First-principles data

With PBEsol on HSE06 geometries, we obtain for Si_{La}–F_{O} in A-type lanthanum oxide (charge +1, spin 1/2, on the O site with 6 La at a mean 2.73 Å, about C1 symmetry, nucleus: La with 6 O at 2.33 to 2.83 Å and 1 F at 2.73 Å, with the most spin) (remark: hardly checked against measurements for such a metal; this charge is never the stable one; the cell is far too small for this state; the orbital term is left out, and may be large; the isotropic part lacks core polarization) an isotropic ¹³⁹La hyperfine coupling a of 66.6 MHz and an axial ¹³⁹La hyperfine coupling b (A∥ = a + 2b) of 11.5 MHz.
Calculations on La_{Zr}–La_{Hf} in ordered Hf0.5Zr0.5O2 in Pc (polar orthorhombic phase, Hf and Zr in alternate (001) planes, charge -1, spin 1/2, about C1 symmetry, nucleus: La with 8 O at 2.21 to 3.02 Å, part of the defect, 4.71 Å from the atom with the most spin) with HSE06 hybrid DFT (remark: this charge is never the stable one; the defect's images may have set the spin's place; the isotropic part lacks core polarization) yield an isotropic ¹³⁹La hyperfine coupling a of 28.8 MHz and an axial ¹³⁹La hyperfine coupling b (A∥ = a + 2b) of 15.0 MHz.
Calculations on La on Hf's site next to W on Hf's site in monoclinic HfO2 in P21/c (charge -2, spin 3/2, about C1 symmetry, nucleus: La with 7 O at 2.24 to 2.48 Å, part of the defect, 3.83 Å from the atom with the most spin) with PBEsol on HSE06 geometries (remark: hardly checked against measurements for such a metal; the isotropic part lacks core polarization) yield an isotropic ¹³⁹La hyperfine coupling a of 4.18 MHz and an axial ¹³⁹La hyperfine coupling b (A∥ = a + 2b) of -0.57 MHz.
With r2SCAN on HSE06 geometries, we obtain for P_{Si}–La_{Hf} in zircon-type hafnium silicate (charge +1, spin 1/2, about C2v symmetry, nucleus: La with 8 O at 2.29 to 2.49 Å, part of the defect, 2.43 Å from the atom with the most spin) (remark: not a gapped ground state in this method; the isotropic part lacks core polarization) an isotropic ¹³⁹La hyperfine coupling a of 11.1 MHz and an axial ¹³⁹La hyperfine coupling b (A∥ = a + 2b) of 70.5 MHz.